formula, symmetry, method, bulk modulus [GPa]
TlFeTeO6, P-31c, r²SCAN+U, 147
CsLa(SO4)2, P21/c, r2SCAN meta-GGA, 31
FeCoRuGa, "F4̄3m, no. 216", r2SCAN meta-GGA, 212
BiAsO4, I41/a, r2SCAN meta-GGA, 143